Calculations on Si₂H₆* → 2 SiH₃* over I-covered, Si-terminated NbSi₂(101̄2) at an I density of 5.2 nm⁻² (slab area 1.53 × 10⁻¹⁴ cm² per cell) with optB88-vdW//rev-vdW-DF2 (remark: the same calculation in rev-vdW-DF2 missed its lab check on clean surfaces' barriers; the layer rearranges into a higher form than its reference, and a lower one may exist; an adsorbed state may be short-lived; no saddle, and the path may rise further) yield a height of the proposed path's energy maximum above the individually adsorbed products of 2.60 eV.